Simulation summary

We ran hybrid DFT (HSE06) on InZn2Ca [No. 123] and found that its DOS near EF (about ±0.2 eV) is 0.426 states/eV per atom, its G_VRH is 26.40 GPa, its Young's modulus (Voigt–Reuss–Hill average) is 65.25 GPa, its single-crystal elastic constant C11 is 70.81 GPa, its single-crystal elastic constant C12 is 22.58 GPa and its single-crystal elastic constant C13 is 29.92 GPa.